DFT results

Formula	Space group	Functional	Energy change from FM to the most stable non-FM ordering [meV per magnetic atom]
VS	P63/mmc	r2SCAN meta-GGA	-353